First-principles data

Formula & Symmetry & Theory & Mean Bader basin volume (Sr) [Å³] & Mean Bader basin volume (Ca) [Å³] & Mean Bader basin volume (I) [Å³] \\
\hline
SrCa$_{2}$I$_{6}$ & C2/m & r2SCAN+rVV10 & 20.2 & 14.7 & 54.0 \\